First-principles data

| crystal | space group | method | theoretical smallest direct band-gap energy E<sub>g</sub>,dir [eV] | density [g/cm³] | energy above the convex hull of competing phases [meV atom⁻¹] |
|---|---|---|---|---|---|
| Al<sub>3</sub>KP<sub>2</sub>S<sub>2</sub> | P-4m2 | r²SCANh | 2.93 | 2.17 | 105 |